[LDA] Sc4C3 (I-43d, cubic), Pb-on-Sc substitution, 1/16 substitution: calculated max. energy gap near EF = 0.557 eV, calculated electronic gap between occupied and empty levels = 0.000 eV
[HSE06] scheelite lutetium orthovanadate, Dy-on-Lu substitution, 12.5% Dy-doped (remark: doubtful): calculated max. energy gap near EF = 4.349 eV; vs experiment: undoped LuVO4 (I41/amd): band gap 3.8 eV (single crystal)
[r2SCAN+rVV10] cadmium ferrite (I4_1/amd, tetragonal): calculated max. energy gap near EF = 1.066 eV, calculated electronic gap between occupied and empty levels = 1.066 eV; vs experiment: CdFe2O4 (Fd-3m): band gap 2.3 eV
[r²SCAN] Cd5HgS4Te2 (P1), Se substituting for S (site 3 of 4), 1 in 16: calculated max. energy gap near EF = 0.360 eV, calculated electronic gap between occupied and empty levels = 0.360 eV